Compound, Space group, System, Method, Remark, Result
"CuInSe2 doped to 10^19 cm⁻³ with zinc and prepared at a growth temperature of 850 °C, a copper share of 1 and an anion share of 1", -, -, our DFT code (r2SCAN), -, acceptor level 0.0386 eV
B2 OsAl(1 1 0) surface, -, -, r²SCAN, -, surface energy 2.65 J/m2
orthorhombic Ba3Ca2LaSi3, Pmmn, -, GGA-PBE, -, energy of formation -0.41 eV/atom
hexagonal SrCuSi(10-12) surface, P63/mmc, -, r2SCAN+rVV10, -, surface energy 0.98 J/m2
WS2 doped to 10^20.7 cm⁻³ with niobium and grown at 900 °C with the anion chemical potential a fraction 0.8 of the way from the anion-poor to the anion-rich limit, -, -, VASP (PBEsol), an upper limit, log10 of the compensating charge per cm³ 12
HgCdO2, C2/m, (100) surface, r2SCAN+rVV10, -, surface energy 0.74 J/m2
MnP-type palladium monogermanide, Pnma, -, r²SCAN, -, net moment 0.00 μB/atom
hexagonal LuRh6SiP3, P-6m2, -, r²SCAN, -, density 9.81 g/cm³; energy above competing phases 10 meV/atom; cohesive energy 5.72 eV/atom; states at Fermi level 0.46 per eV per atom